First-principles data

- homoepitaxial Ir adatom on Ir(110): r2SCAN+rVV10 (remark: this method missed its lab check on barriers; the program warned about an electronic state; the slab's magnetism may be an artefact) hopping barrier along the easiest diffusion direction 1.062 eV, activation energy for adatom hopping in the second easiest direction 1.599 eV, adatom–surface atom exchange barrier, E_ex 0.968 eV
- gas-phase reaction Si(CH3)3(N(CH3)2) + Si(O)(OSiH3)3 → Si(CH3)3(N(CH2)(CH3)) + Si(OH)(OSiH3)3, second reactant: a molecular model of a non-bridging oxygen, which is an Si-O radical; surface modeled: silica: ωB97X-D3(BJ) length of the first reactant's carbon–hydrogen bond undergoing reaction 1.10 angstrom, Mayer bond order in reactant 1 of the C–H bond involved in the reaction 0.96, Hirshfeld atomic charge of the carbon at the reaction centre in the first reactant -0.07 e
- thermal ALD of MoSi2 on Si-terminated tetragonal MoSi2(112) from MoF5, then Si2H6, doses: 10 Pa for 2 s then 100 Pa for 10 s, with 5 s purges: a mean-field microkinetic model on rev-vdW-DF2 (worse than guessing on published processes) (remark: this model missed its lab check; growth from the precursor alone may be false; saturation is unsure, as dense layers rebuild the surface; by-products leave only because the model's crowding weakens their binding; unlimited, CVD-like growth from an endless supply of gas, off the film's composition; the outcome rests on a by-product's vapour pressure, which is very unsure) net per-cycle Mo growth at 100 °C 2100 atoms/nm², net per-cycle Si growth at 100 °C 0.00 atoms/nm²
- electron-impact dissociative attachment of NOI gas forming NI and O⁻: PBE0-D3(BJ)//ωB97X-D3(BJ) (remark: not checked against measurements) reaction threshold energy from thermochemistry at 0 K 4.06 eV
- (100)-oriented TiO2/ZrO2 superlattice in the rutile structure, 5 + 1 cation layers per period, relaxed at zero stress, P2: DFT (PBEsol) (remark: not checked against measurements; the rutile cell can't hold a distortion that may lower it) lowest optical phonon frequency at q = 0 (36-atom cell, no non-analytic correction) 48 cm-1, highest zone-centre optical phonon frequency in the 36-atom cell without LO-TO splitting 800 cm-1
- uncovered Mo(110) substrate, recoil ejection of Mo from the surface, kick along the outward normal to the Mo atom, which has 10 Mo-Mo bonds to the surface and is outermost, 0.84 nm² cell at 0 K: DFT (r2SCAN) (remark: this method missed its lab check on differences between elements' cohesive energies) energy cost of removing a neutral molybdenum atom with all atomic positions fixed 7.36 eV
- gaseous TiClBr2, name: dibromochlorotitanium: ωB97M-V//ωB97X-D3(BJ) (remark: unsure, as CCSD(T) disagrees) vertical IP 9.27 eV
- the gas-phase protolysis PtCl2(CO)2 + HCOOH → Pt(HCOO)Cl(CO)2 + HCl: ωB97X-D3(BJ) length of the first reactant's platinum–chlorine bond undergoing reaction 2.28 angstrom, Mayer bond order in reactant 1 of the Pt–Cl bond involved in the reaction 0.81, Hirshfeld stockholder charge of the first reactant's platinum atom 0.33 e, H–O bond length (reacting bond, second reactant) 0.97 angstrom, Mayer's bond order for the reacting hydrogen-oxygen bond in the second-listed reactant 0.95
- clean (001) surface of germanium with 2×1 periodicity, reaction BH3(g) → BH2* + H* (dissociative adsorption; BH2 goes to the Ge atom and H to the Si atom) at the two atoms of one dimer (bare Ge and bare Si), cell cross-section 2.56 nm² parallel to the surface: HSE06-D3(BJ)//r2SCAN+rVV10 (remark: r2SCAN+rVV10 missed its lab check on barriers) activation energy with respect to the adsorbed reactant 0.13 eV, TS energy vs. separated reactants -1.63 eV
- the gas-phase silylation SnCl2 + Si2H6 → Sn(SiH3)Cl + SiH3Cl: PBE0-D3(BJ)//ωB97X-D3(BJ) (remark: not checked against measurements) enthalpy change from reactants to products at 298 K 48.0 kJ mol⁻¹
- transition state of the gas-phase reaction HN(CH3)2 + Si(OH)3(Si(OH)3) → SiH(OH)3 + Si(OH)3(N(CH3)2), singlet path, step 2 of 2; second reactant: a molecular model of an oxygen vacancy, which is an Si-Si bond; surface modeled: silica: ωB97X-D3(BJ) r(Si–N) for the bond made in the reaction 1.81 angstrom, silicon-nitrogen bond order from Mayer analysis for the bond that the reaction forms 0.86
- surface reaction CHCHCCH2O* + O* ⟶ CHCHCCHO* + OH* on the Ru(10-15) slab: optB88-vdW//rev-vdW-DF2 (remark: the same calculation in rev-vdW-DF2 missed its lab check) E_a relative to separately adsorbed reactants 1.71 eV
- electron-impact ion-pair formation from gas-phase GaBr2I giving GaBr2⁺ and I⁻: B2GP-PLYP-D3(BJ)//ωB97X-D3(BJ) (remark: not checked against measurements) reaction threshold energy from thermochemistry at 0 K 7.75 eV
- gaseous trimethylsilane (SiHMe3), C atom (bonded to 3 H and Si; one of 3 alike), molecule in vacuo: r2SCAN on r2SCAN+rVV10 geometries ground-state partial charge on C from Bader analysis -0.76 e, QTAIM charge of C in the presence of the core hole, including the hole's charge -1.40 e
- surface-bound HCl on silicon-terminated NbSi2(10-12): optB88-vdW//rev-vdW-DF2 (remark: the same calculation in rev-vdW-DF2 missed its lab check on binding energies) adsorption free energy in the harmonic approximation at 200 °C and 10 Pa 0.68 eV, adsorption free energy in the harmonic approximation at 300 °C and 10 Pa 0.87 eV, adsorption free energy in the harmonic approximation at 400 °C and 10 Pa 1.06 eV
- Ge, As interstitial defect (As_i): G0W0@r2SCAN + r2SCAN relaxation energies (remark: an unsure finite-size correction; a lower state may be missing; spin-orbit coupling matters here, and is left out; a charge may not be stable; not converged with the cell's size; not checked against measurements) transition level ε(0/+1) measured from the VBM 0.45 eV, transition level ε(−1/0) measured from the VBM 0.45 eV
- gas-phase reaction CoCp(CO)(NH3) → CoCp(CO) + NH3: a collision-limit estimate on PBE0-D3(BJ) (remark: not checked against measurements; a ground state's spin is unsure) log10 k_∞ (s⁻¹), upper bound, 200 °C 10.8, log10 k_∞ (s⁻¹), upper bound, 300 °C 11.7, log10 k_∞ (s⁻¹), upper bound, 400 °C 12.4
- Mo on Nb's site in amorphous NbN, mean over sites: RPBE on r2SCAN geometries (remark: not checked against measurements; a learned potential made the glass) substitutional defect formation energy (bulk Mo and bulk Nb reservoirs) 1.26 eV
- amorphous Ga2O3, interstitial H (charge 0; as unbonded H; nearest metals Ga at 2.4 Å, Ga at 2.7 Å, Ga at 2.8 Å, Ga at 2.9 Å and Ga at 3.0 Å): LAK on r2SCAN geometries (remark: not checked against measurements; a learned potential made the glass; this form is never the stable one in HSE06) square root of the second central moment of the full EPR spectrum due to In, Ga and H hyperfine interactions 24.3 mT, standard deviation of the full EPR spectrum due to In, Ga and H hyperfine splittings excluding the largest-contributing nucleus 2.8 mT, normalized participation ratio of the spin density (~180-atom cell) 0.015
- amorphous SiBCN with 8 at.% H (Si28B24N54C8H10 model), reaction Si-C + H2O → Si-OH + H-C of one molecule with one Si-C bond, scission of a representative 1.9 Å bond, with 2 N and 2 C around the attacked silicon and 2 B and 2 Si around the leaving carbon, whose other bonds lie 95°, 115° and 130° from it: PBE0-D3(BJ) on r2SCAN+rVV10 geometries (remark: the glass is a bond-switching model; this glass's gap and easiest reactions may be those of defects; the attacked bond doesn't fully break) theoretical electronic gap of the cell at k = 0 in the transition state (TS) 4.06 eV, theoretical supercell band gap at Γ in the product state 4.02 eV
- Si2 Ti1 [Fddd, No. 70], S interstitial defect (S_i), axes labelled so that c > b > a: DFT (r2SCAN) (remark: not checked against measurements; a host atom left its site as it relaxed) defect formation energy relative to the lowest-energy S site at the Ti-rich limit where a native defect becomes spontaneous 3.72 eV, defect formation energy relative to the lowest-energy S site at the Si-rich limit where a native defect becomes spontaneous 1.89 eV, relative formation energy of S (most stable site = 0) at chemical potentials midway between the two limits 2.80 eV
- amorphous In-Ga-Zn oxide (In:Ga:Zn = 2:2:1), O atom (bonded to 1 In, 1 Ga and 1 Zn; 2.97 Å from the defect) at interstitial H (charge -1; as H on metal; nearest metals Zn at 1.6 Å, In at 1.9 Å, In at 3.0 Å, Zn at 3.3 Å and Zn at 3.3 Å): LAK on r2SCAN geometries (remark: such values missed their lab check; a learned potential made the glass; usually not the lowest form at this charge; includes a lasting rearrangement of the glass) C_Q(¹⁷O) 3.65 MHz
- Y-substituted Al0.67Sc0.33N in the layered hexagonal phase, kept flat, with Y at 8.33% cation-site occupancy, epitaxially strained to the (0001) plane of the wurtzite phase at +1% biaxial strain, single Al28Sc16Y4N48 SQS: DFT (PBEsol) (remark: not checked against measurements) lattice parameter a 3.367 angstrom, c 4.495 angstrom
- amorphous 1:3:6 indium-gallium-zinc oxide, O atom (neighbours Zn at 2.01 Å (which has 3 O), In at 2.07 Å (5 O), In at 2.08 Å (5 O); 3.13 Å from the defect) at an O vacancy holding one H (charge -1; as H on metal; the missing O was bonded to 1 Ga and 3 Zn; nearest metals Ga at 1.7 Å, Zn at 2.0 Å, Zn at 2.7 Å, Zn at 3.1 Å and Zn at 3.2 Å): LAK ΔSCF on r2SCAN geometries (remark: not checked against measurements; a learned potential made the glass; it may ionize in a larger cell; metals trap two of the electrons, and in HSE06 such forms are almost never as stable as charge +1; without the cell's charged background, about 0.2 eV higher per unit of positive charge) ΔBE(O 1s) relative to the O mean in the defect-free film -1.03 eV